DFT-HSE06 run on cubic ordered Ga0.25Al0.75P (space group P-43m), gallium-site vacancy (V_{Ga}) finished: (2-/3-) defect level above the top of the valence band = 1.71 eV, (2-/3-) defect level below the bottom of the conduction band = 0.60 eV
DD-RSH-CAM run on triclinic lithium ditungstate (space group P-1), hydrogen interstitial (H_{i}) finished: (+/0) defect level above the top of the valence band = 4.38 eV, (+/0) defect level below the bottom of the conduction band = 2.50 eV, (0/-) defect level above the top of the valence band = 6.25 eV, (0/-) defect level below the bottom of the conduction band = 0.63 eV
DD-RSH-CAM run on ZrS3 (space group Cmcm), As on S's site, site 8g at 0.2 0.91 0.25 finished: (0/-) defect level above the top of the valence band = 1.40 eV, (0/-) defect level below the bottom of the conduction band = 0.70 eV
DFT-HSE06 run on 4H-carborundum, vacancy-fluorine pair (V_{Si}–F_{i}) (remark: v_Si–F_i can rearrange into a lower defect) finished: (0/-) defect level above the top of the valence band = 1.88 eV, (0/-) defect level below the bottom of the conduction band = 1.26 eV, (-/2-) defect level above the top of the valence band = 2.46 eV, (-/2-) defect level below the bottom of the conduction band = 0.68 eV, (2-/3-) defect level above the top of the valence band = 2.91 eV, (2-/3-) defect level below the bottom of the conduction band = 0.23 eV
DD-RSH-CAM run on α-neodymium metaborate, silicon replacing boron (Si_{B}), site (0.23, 0.43, 0.08), multiplicity 8, Wyckoff letter f (remark: 4f levels left out) finished: (+/-) defect level above the top of the valence band = 6.32 eV, (+/-) defect level below the bottom of the conduction band = 3.26 eV
r2SCAN with HSE06 band edges run on cubic Hf3N4 (space group I-43d), interstitial H finished: (+/0) defect level above the top of the valence band = 1.94 eV, (+/0) defect level below the bottom of the conduction band = 0.00 eV
DFT-HSE06 run on 2H-tungsten(IV) selenide, lithium interstitial (Li_{i}) finished: (+/0) defect level above the top of the valence band = 1.46 eV, (+/0) defect level below the bottom of the conduction band = 0.06 eV
DFT-HSE06 run on tetragonal NbO5As (space group P4/n), titanium replacing niobium (Ti_{Nb}) finished: (2+/+) defect level above the top of the valence band = 1.32 eV, (2+/+) defect level below the bottom of the conduction band = 3.51 eV, (+/0) defect level above the top of the valence band = 1.33 eV, (+/0) defect level below the bottom of the conduction band = 3.51 eV, (0/-) defect level above the top of the valence band = 1.51 eV, (0/-) defect level below the bottom of the conduction band = 3.32 eV
r2SCAN with HSE06 band edges run on wurtz-stannite HgCu2SiS4, aluminum replacing silicon (Al_{Si}) finished: (0/-) defect level above the top of the valence band = 0.07 eV, (0/-) defect level below the bottom of the conduction band = 1.57 eV
DFT-HSE06 run on tetragonal cuprous aluminum tetrabromide (space group P-42c), bromine-site vacancy (V_{Br}) (remark: further charges may be stable) finished: (+/-) defect level above the top of the valence band = 1.88 eV, (+/-) defect level below the bottom of the conduction band = 2.11 eV
DFT-HSE06 run on RbNbO3 (space group P4mm), interstitial H finished: (+/0) defect level above the top of the valence band = 3.05 eV, (+/0) defect level below the bottom of the conduction band = 0.01 eV
PBE0 run on CaF2 (space group Fm-3m), La on Ca's site next to interstitial F finished: (+/0) defect level above the top of the valence band = 1.61 eV